Computed values

Formula & Space group & Functional & Result \\
\hline
monoclinic Tm$_2$O$_3$ & - & r²SCAN & hole effective mass along [010] 2.2 m_e; hole effective mass at 6° from the normal to the bc plane 2.6 m_e; hole band mass in a direction inclined at 6° to [001] 4.3 m_e \\
Ti$_3$MoAl & Cmcm & r²SCAN & small-sphere absorption in water over the 400–700 nm range 12 μm²/μm³; small-sphere absorption in water over the 700–1350 nm range 3.5 μm²/μm³ \\